First-principles data

Crystal  Space group  Theory  Remark  Energy of mixing ΔE_mix (reference states: ScCu₂Al₃ and ScCu₂Ga₃, both in space group P6/mmm) [meV per atom]
orthorhombic ScCu₂AlGa₂  No. 66  GGA-PBEsol  doubtful: the cell and its end members may not have kept one structure  -13.64